Calculated properties

hybrid DFT (HSE06) run on Ag3Ca4Rh (space group R-3m) (remark: doubtful: it includes the strain energy of another functional's geometry) finished: formation enthalpy = -0.29 eV/atom
PBEsol+DMFT run on FeCo2Ni (space group P4mm), (110) surface, 5.2 Å film finished: maximum long-time d-shell magnetic moment in the paramagnetic phase = 2.613 μB, largest instantaneous d-shell moment m_inst = 2.804 μB
HSE12s+SOC run on AlRu2Ta3 (110) (space group P4/mmm), 4.2 Å film finished: calculated energy gap = 0.00 eV
hybrid DFT (HSE06) run on HfRhSi (space group Pnma), neutral Rh vacancy (VRh), 24-atom cell finished: DOS within ~0.4 eV of EF = 0.472 states/eV per atom
DFT (LDA) run on ordered Sc3AsTe1.5Se0.5 (space group P-1) finished: DOS within ~0.4 eV of EF = 0.532 states/eV per atom
r2SCAN+rVV10 run on In3Sc12Zn (space group P4/mmm), Sn-for-In substitution (SnIn) (site 2 of 2), 1 in 6 finished: energy of substitution = -0.53 eV
hybrid DFT (HSE06) run on B4Ta2Ti (space group Immm) finished: DOS within ~0.4 eV of EF = 0.153 states/eV per atom
DFT (r2SCAN) run on Ga3Zn3Zr2 (space group Pmmm) finished: unit-cell parameter a = 3.999 Å, lattice constant b = 4.036 Å, unit-cell parameter c = 8.144 Å
DFT (r2SCAN) run on Fe2CoGe (space group F-43m), (110) surface, 4.0 Å film finished: nearest-neighbor distance averaged over all atoms = 2.401 Å, vertical distance between the film's topmost and bottommost nuclei = 2.289 Å, shortest interatomic contact = 2.374 Å
DFT (r2SCAN) run on InO8V2Y (space group I-4m2) finished: me* = 2.00 m_0
HISS run on In2PdZr (space group P4/mmm) finished: DOS within ~0.2 eV of EF = 0.317 states/eV per atom, average Fermi velocity = 7.737 10⁵ m/s
HSEsol run on Co2GeNSr (space group Cmcm), neutral Co-on-Ge antisite (CoGe), 30-atom cell (remark: doubtful: the cells may be in different spin or electronic states, so their differences needn't come from the stated change) finished: M_tot per cell = 23.01 μB, largest single-site spin moment (m_max) = 2.191 μB
DFT (LDA) run on Hf3S10TaZr (space group P3m1) finished: DOS within ~0.4 eV of EF = 0.186 states/eV per atom
vdW-DF-C09 run on Ba2LaNbO6 (space group C2/m), Cd-for-Nb substitution (CdNb), 1 in 4 (remark: doubtful: it includes the strain energy of another functional's geometry) finished: energy of substitution = 10.77 eV
HISS run on Ag8In3 (110) (space group C2/m), 11.2 Å film (remark: doubtful: it includes the strain energy of another functional's geometry) finished: surface energy = 0.90 J/m^2
mBEEF run on BeTe2Zn, thin film exposing the (010) face, about 8 Å thick ({11-20} on the underlying hexagonal axes), with S for the outermost Te finished: calculated energy gap = 2.91 eV
DFT (r2SCAN) run on Hf5TiRh4 (space group P4/mmm) finished: unit-cell parameter a = 3.288 Å, unit-cell parameter c = 16.30 Å, D_calc = 12.74 g/cm3, nearest-neighbor distance averaged over all atoms = 2.816 Å, shortest interatomic contact = 2.769 Å
PBEsol+D3(BJ) run on ordered Cd0.2Hg0.4Zn0.4S (space group R3m) (remark: doubtful: it includes the strain energy of another functional's geometry) finished: formation enthalpy = -0.52 eV/atom
MACE-MPA-0 (machine-learned potential) run on Hf2MgO5 (space group Cmcm) finished: cell volume per atom = 13.6 Å³/atom
r2SCAN+SOC run on MoNbSi (space group P31m), Sb-for-Si substitution (SbSi) (9-fold site), 1 in 9 finished: DOS within ~0.4 eV of EF = 0.372 states/eV per atom
hybrid DFT (HSE06) run on CaGa3Zn, thin film exposing the (100) face, about 8 Å thick, with Eu for the outermost Ca finished: E_vac − EF = 3.90 eV
hybrid DFT (HSE06) run on MgP2Pb (space group I-42d) finished: second-order elastic constant C44 = 36.90 GPa, ν_VRH = 0.297, longitudinal sound speed in the polycrystalline material = 4.434 km s⁻¹, polycrystalline transverse sound velocity = 2.384 km s⁻¹, Debye temperature from elastic wave velocities = 266.8 K
DFT (r2SCAN) run on Ba2La2NiO12Te2 (space group R-3), neutral La vacancy (VLa), 38-atom cell finished: M_tot per cell = 7 μB, largest single-site spin moment (m_max) = 1.899 μB
HSE03 run on KNaGe2As2 (space group P3m1), (11-20) surface, 5.7 Å film finished: electron affinity χ = 2.39 eV